copper gallium telluride CuGa₂Te₄ (I4̄2m) by r²SCAN+rVV10, for the best-conducting or the mean polarisation (remark: above a zero of ε1 at 1.28 eV that is too damped to count) → lowest plasmon energy (best-conducting or mean polarization) 15.90 eV
Y₅GaSn₂ intermetallic (I4/mcm) by r²SCAN, for the best-conducting or the mean polarisation (remark: above a zero of ε1 at 0.80 eV that is too damped to count) → lowest plasmon energy (best-conducting or mean polarization) 13.59 eV